Computed values

## isolated neutral Lu–Lu atom pair, state: lowest found, energy reference: free atoms
scalar-relativistic CCSD(T) results
remark: not checked against measurements
interaction energy (1.8 Å apart): 8.183 eV
interaction energy (2 Å apart): 3.581 eV
interaction energy (2.2 Å apart): 1.349 eV
interaction energy (2.4 Å apart): 0.146 eV
interaction energy (2.6 Å apart): -1.004 eV